{"formula": "a-InGaZnO (In:Ga:Zn = 3:2:1)", "case": "O atom (bonded to 3 In and 1 Zn; 2.53 Å from the defect) at an O vacancy holding two H (charge +2; as one H on metal and a hydroxyl; the missing O was bonded to 2 In and 1 Ga; nearest metals In at 2.0 Å, In at 2.1 Å, Ga at 2.8 Å, Ga at 3.0 Å and Ga at 3.4 Å)", "xc": "DFT (r2SCAN)", "remark": "such values missed their lab check; a learned potential made the glass", "¹⁷O quadrupole coupling constant (C_Q) [MHz]": 2.87, "electric field gradient asymmetry parameter": 0.53}
{"formula": "amorphous-phase Ga2O3", "case": "O atom (bonded to 3 Ga; 1.84 Å from the defect) at an O vacancy holding two H (charge +2; as one H on metal and a hydroxyl; the missing O was bonded to 3 Ga; nearest metals Ga at 1.9 Å, Ga at 2.3 Å, Ga at 2.5 Å, Ga at 2.7 Å and Ga at 2.9 Å)", "xc": "DFT (r2SCAN)", "remark": "such values missed their lab check; a learned potential made the glass", "¹⁷O quadrupole coupling constant (C_Q) [MHz]": 4.27, "electric field gradient asymmetry parameter": 0.19}
{"formula": "a-InGaZnO (In:Ga:Zn = 10:1:1)", "case": "O atom (bonded to 3 In at 2.07 to 2.19 Å), defect-free, melt-quenched sample 5", "xc": "DFT (r2SCAN)", "remark": "such values missed their lab check; a learned potential made the glass", "¹⁷O quadrupole coupling constant (C_Q) [MHz]": 5.12, "electric field gradient asymmetry parameter": 0.67}
{"formula": "amorphous ternary oxide containing gallium and zinc in a mole ratio of 1 to 1", "case": "O atom (bonded to 1 Ga and 3 Zn at 1.84 to 2.10 Å), defect-free, melt-quenched sample 6", "xc": "DFT (r2SCAN)", "remark": "such values missed their lab check; a learned potential made the glass", "¹⁷O quadrupole coupling constant (C_Q) [MHz]": -1.47, "electric field gradient asymmetry parameter": 0.18}
{"formula": "amorphous Ga-Zn oxide (Ga:Zn = 5:1)", "case": "O atom (bonded to 2 Ga and 1 Zn; 3.33 Å from the defect) at an O vacancy (charge +2; the missing O was bonded to 2 Ga and 1 Zn; nearest metals Zn at 2.2 Å, Ga at 2.4 Å, Ga at 2.9 Å, Zn at 3.3 Å and Ga at 3.3 Å)", "xc": "HSE06 on r2SCAN geometries", "remark": "such values missed their lab check; a learned potential made the glass; includes a lasting rearrangement of the glass", "¹⁷O quadrupole coupling constant (C_Q) [MHz]": 5.30}
{"formula": "amorphous ternary oxide containing indium and gallium in a mole ratio of 3 to 1", "case": "O atom (bonded to 3 In and 1 Ga; 2.36 Å from the defect) at interstitial H (charge -1; as H on metal; nearest metals In at 1.8 Å, In at 1.9 Å, Ga at 2.8 Å, In at 3.1 Å and In at 3.4 Å)", "xc": "HSE06 on r2SCAN geometries", "remark": "such values missed their lab check; a learned potential made the glass; usually not the lowest form at this charge", "¹⁷O quadrupole coupling constant (C_Q) [MHz]": 3.08}
{"formula": "amorphous Ga-Zn oxide (Ga:Zn = 1:2)", "case": "O atom (bonded to 1 Ga and 3 Zn; to 1 Ga and 2 Zn without the defect; 3.42 Å from the defect) at an O vacancy (charge +2; the missing O was bonded to 1 Ga and 2 Zn; nearest metals Zn at 1.7 Å, Ga at 2.6 Å, Zn at 3.1 Å, Zn at 3.2 Å and Ga at 3.3 Å)", "xc": "DFT (r2SCAN)", "remark": "such values missed their lab check; a learned potential made the glass; the sign means little, as η is near 1", "¹⁷O quadrupole coupling constant (C_Q) [MHz]": -3.38, "electric field gradient asymmetry parameter": 1}
{"formula": "amorphous ternary oxide containing indium and gallium in a mole ratio of 2 to 1", "case": "O atom (bonded to 1 In and 2 Ga; 2.90 Å from the defect) at an O vacancy holding one H (charge -1; as H on metal; the missing O was bonded to 1 In and 2 Ga; nearest metals Ga at 1.8 Å, Ga at 2.0 Å, In at 2.4 Å, Ga at 2.8 Å and In at 3.1 Å)", "xc": "DFT (r2SCAN)", "remark": "such values missed their lab check; a learned potential made the glass; it may ionize in a larger cell; metals trap two of the electrons, and in HSE06 such forms are almost never as stable as charge +1", "¹⁷O quadrupole coupling constant (C_Q) [MHz]": 5.05, "electric field gradient asymmetry parameter": 0.55}
{"formula": "amorphous Ga-Zn oxide (Ga:Zn = 1:5)", "case": "O atom (bonded to 1 Ga and 2 Zn; 2.56 Å from the defect) at interstitial H (charge +1; as a hydroxyl; nearest metals Zn at 2.6 Å, Zn at 2.6 Å, Zn at 2.7 Å, Zn at 3.1 Å and Ga at 3.4 Å)", "xc": "LAK on r2SCAN geometries", "remark": "such values missed their lab check; a learned potential made the glass; includes a lasting rearrangement of the glass", "¹⁷O quadrupole coupling constant (C_Q) [MHz]": -3.54}
{"formula": "amorphous ternary oxide containing gallium and zinc in a mole ratio of 2 to 1", "case": "O atom (bonded to 3 Ga; to 2 Ga and 2 Zn without the defect; 1.74 Å from the defect) at an O vacancy (charge +2; the missing O was bonded to 3 Ga; nearest metals Ga at 2.0 Å, Ga at 2.5 Å, Ga at 3.1 Å, Ga at 3.5 Å and Ga at 3.5 Å)", "xc": "LAK on r2SCAN geometries", "remark": "such values missed their lab check; a learned potential made the glass", "¹⁷O quadrupole coupling constant (C_Q) [MHz]": 4.86}
{"formula": "a-InGaZnO (In:Ga:Zn = 1:1:4)", "case": "O atom (bonded to 1 Ga and 2 Zn; 2.89 Å from the defect) at an O vacancy holding two H (charge +2; as one H on metal and a hydroxyl; the missing O was bonded to 1 In, 1 Ga and 2 Zn; nearest metals Ga at 1.9 Å, Zn at 2.0 Å, In at 2.6 Å, Ga at 3.3 Å and Zn at 3.5 Å)", "xc": "LAK on r2SCAN geometries", "remark": "such values missed their lab check; a learned potential made the glass; the structure isn't a minimum in HSE06", "¹⁷O quadrupole coupling constant (C_Q) [MHz]": 5.37}
{"formula": "amorphous ternary oxide containing indium and zinc in a mole ratio of 1 to 2", "case": "O atom (bonded to 1 In and 3 Zn; to 1 In and 2 Zn without the defect; 3.61 Å from the defect) at an O vacancy with two H 4.1 and 4.2 Å away (charge 0; as two H on metals; the missing O was bonded to 4 In; the metals nearest to the vacant site are In at 2.3 Å, In at 2.6 Å, In at 2.6 Å, In at 2.8 Å and Zn at 3.0 Å)", "xc": "HSE06 on r2SCAN geometries", "remark": "such values missed their lab check; a learned potential made the glass", "¹⁷O quadrupole coupling constant (C_Q) [MHz]": -1.33}